First-principles data

Formula, System, Theory, Remark, Result
silicon-doped wurtzite Al0.75Sc0.25N (12.5% of the cation sites) with 4.17% compensating cation vacancies, "stress-free, one quasi-random Al28Sc12Si6N48 cell", DFT (r2SCAN), -, static permittivity perpendicular to c (at fixed strain) 9.51; static permittivity along c (at fixed strain) 13.72
Se vacancy near the interface of amorphous HfO2 on monolayer WSe2, "1.6 Å into the monolayer WSe2 from interface 1, at a site bonded to 3 W", HISS, one site in one model; the same calculation in HSE06 missed its lab check, transition level above valence band of monolayer WSe2 (0/-1) 1.04 eV; transition level above valence band of monolayer WSe2 (-1/-2) 1.73 eV
reaction Ti(CH3NCH2)(N(CH3)2)2(Cp)* → Ti(N(CH3)2)2(Cp)* + CH3NCH2* on Si-terminated C49-TiSi2(021) (axes a < c < b), -, harmonic transition-state theory on optB88-vdW//rev-vdW-DF2, the same calculation in rev-vdW-DF2 missed its lab check on barriers, "log10 of the forward rate constant in s⁻¹ (200 °C) 1.2; log10 of the forward rate constant in s⁻¹ (300 °C) 3.2; log10 of the forward rate constant in s⁻¹ (400 °C) 4.5; log10 of the backward rate constant in s⁻¹ (300 °C, per site at unit coverages) -2.5"
bond scission of adsorbed CH2C(CH)OH that gives CH2C(CH)O* and H* on copper (111), -, rev-vdW-DF2, not checked against measurements, reaction energy (each species adsorbed separately) 0.42 eV
single gas-phase pair of neutral Sc and Ta atoms, "lowest electronic state found, relative to the separate atoms", scalar-relativistic r2SCAN, "not checked against measurements; lacks spin-orbit coupling, which matters here", interaction energy (1.6 Å apart) 5.040 eV; interaction energy (1.8 Å apart) 0.037 eV; interaction energy (2 Å apart) -1.754 eV; interaction energy (2.2 Å apart) -2.124 eV
gas-phase ion-pair formation e⁻ + GaMe2(dmp) → GaMe(dmp)⁺ + CH3⁻ + e⁻, dmp: 3-dimethylaminopropyl, B2GP-PLYP-D3(BJ)//ωB97X-D3(BJ), not checked against measurements, thermochemical threshold energy at 0 K 7.98 eV
carbon-doped oxide (SiCOH) with two CH3 for every three Si (amorphous Si27C18O45H54 model), "reaction Si-CH3 + HF → Si-F + CH4 of one molecule with one Si-CH3 bond, at one 1.83 Å bond picked for a low transition state, with the attacked Si bonded to 3 O and 1 C, and the leaving C to 3 H and 1 Si at angles of 109°, 110° and 113° to the bond", transition-state theory on r2SCAN+rVV10, not checked against measurements; the glass is a bond-switching model; no tunnelling or back reaction, "log10 of the prefactor in s⁻¹ (including the zero-point term, 25 °C) 13.8; log10 of the rate constant in s⁻¹ (once the molecule is beside the bond, 400 °C) -0.2; log10 of the rate per bond in s⁻¹ (in equilibrium with the gas at 1 bar, 400 °C) -4.2; log10 of the prefactor in s⁻¹ (including the zero-point term, 400 °C) 12.9; log10 of the rate constant in s⁻¹ (once the molecule is beside the bond, 900 °C) 5.0; log10 of the rate per bond in s⁻¹ (in equilibrium with the gas at 1 bar, 900 °C) 0.0"
the reactant complex of the gas-phase reaction Hf(CH3O)3Cp + Si(NH2)4 → Hf(CH3O)3(NH2) + Si(NH2)3(cyclo[CHCHCHCHCH]), singlet; second reactant: a molecular model of an amino group; surface modeled: silicon nitride, PW6B95-D3(BJ)//ωB97X-D3(BJ), not checked against measurements, enthalpy at 298 K relative to the separated reactants -53.8 kJ/mol
"clean Si(001)-2×1, with one Sn atom in the nearest like top site that isn't bonded to the site", "reaction BH3(g) → BH2* + H* (dissociative adsorption) at the two atoms of one dimer (bare Si and bare Si), 2.36 nm² cell", RPBE//r2SCAN+rVV10, not checked against measurements, adsorption energy before reaction (negative if bound) -1.61 eV; reaction energy (from the separated reactants to the product) -1.55 eV
gas-phase reaction InMe2(OMe) → InMe2 + OMe, -, CCSD(T)//PBE0-D3(BJ), not checked against measurements, bond dissociation enthalpy at 298 K 337.0 kJ/mol
amorphous phase of In-Ga-Zn-O with 1:3:2 cation stoichiometry, "O atom (bonded to 2 Ga and 2 Zn; 3.95 Å from the defect) at an O vacancy holding two H (charge 0; as two H on metals; the missing O was bonded to 1 In, 1 Ga and 2 Zn; nearest metals Zn at 1.7 Å, Ga at 1.9 Å, Zn at 2.3 Å, In at 2.4 Å and Zn at 3.5 Å)", DFT (r2SCAN), not checked against measurements; a learned potential made the glass; with the core hole its sign may differ, initial-state O 1s binding-energy shift (relative to its element's mean in the defect-free film) 0.09 eV; initial-state O 1s binding-energy shift (relative to the same atom without the defect) 0.18 eV
atomic C on the Ru/Si-terminated CsCl-type RuSi(110) surface, "1.4 C atoms/nm², most stable site", rev-vdW-DF2, -, vibrational frequency of C in the fixed host (lowest of three modes) 343 cm⁻¹; vibrational frequency of C in the fixed host (middle of three modes) 485 cm⁻¹; vibrational frequency of C in the fixed host (highest of three modes) 875 cm⁻¹